## Bi2TmO4I (space group No. 123)
DFT-HSE06 results
remark: 4f levels left out
calculated band-gap energy: 2.29 eV

## β-V2O5 (space group P21/m)
DFT-HSE06 results
calculated band-gap energy: 2.90 eV
experiment: V2O5 (Pmmn): band gap 2.24 eV (single crystal)

## ZnMnO5P (space group No. 15)
r2SCAN+U results
calculated band-gap energy: 1.30 eV

## GaZnAgSe3 (space group No. 8)
DD-RSH-CAM with spin-orbit coupling results
calculated band-gap energy: 1.55 eV

## TiSiO4 (space group Cmmm)
DFT-HSE06 results
calculated band-gap energy: 2.76 eV

## SnHgAg2Se2S2 (space group No. 5)
r2SCAN+rVV10 results
calculated band-gap energy: 0.20 eV

## ZrSr6O8 (space group No. 225)
DFT-HSE06 results
calculated band-gap energy: 5.37 eV

## Ca7Sn16IrO32 (space group P1)
DFT-HSE06 results
calculated band-gap energy: 2.66 eV

## Ni16Mg6Si7 (space group No. 225)
DFT-r2SCAN results
calculated band-gap energy: 0.00 eV

## Cd2GeTe4 (space group No. 82)
DFT-HSE06 results
calculated band-gap energy: 1.29 eV

## Ta3O6N (space group Cm)
DFT-HSE06 results
calculated band-gap energy: 3.37 eV

## SrTa2Nb2O6 (space group P4/mmm)
DFT-HSE06 results
calculated band-gap energy: 0.00 eV

## Zr2Te (space group No. 62)
DFT-HSE06 results
calculated band-gap energy: 0.00 eV

## Hf7WO16 (space group P1)
r2SCAN0 results
calculated band-gap energy: 3.85 eV

## Cd3Li (space group No. 194)
DFT-r2SCAN results
calculated band-gap energy: 0.00 eV

## Hf2CN4 (space group No. 164)
DFT-HSE06 results
calculated band-gap energy: 3.53 eV